DFT results

1. TiRu₂RhAl₂ (space group P4mm): PBEsol calculated band gap 0.0 eV
2. TiZrPtS6 (space group P3m1): rVV10 calculated direct band gap 0.254 eV